Within DFT (r2SCAN), a freestanding 1.83-nm-thick (101)-oriented thin film of Al3Ti (I4/mmm) (D0₂₂ structure, 21 atomic layers, Al-terminated on both faces with the cut 0.87 Å above the next Al layer) is found to have a relaxed interlayer spacing d_1,2 (layers numbered from the top) of 0.718 Å, a relaxed interlayer spacing d_2,3 (layers numbered from the top) of 0.838 Å and a relaxed interlayer spacing d_3,4 (layers numbered from the top) of 0.953 Å.